First-principles data

- Na4GeS4 (#114): r2SCAN shifted to the HSE06 gap refractive index in the long-wavelength limit 1.98, ε_inf 3.90, n(589 nm) 2.05, optical birefringence (λ → ∞) 0.010, refractive-index anisotropy at 589 nm 0.010, νd 19